{"formula": "As substituting for Si at the coincidence interface of tetragonal MoSi2(110) with Ta-terminated WC-type TaN(0001)", "case": "one solute atom per 0.71 nm², matched at 4:9 surface cells, rotated by 0.1°, TaN strained by 2.8% and 2.5%", "xc": "GGA-PBEsol", "remark": "not checked against measurements; an idealized interface, with no sites tried inside the TaN", "segregation energy at the most stable site, relative to a substitutional site in bulk MoSi2 (negative = favorable segregation) [eV]": -0.18}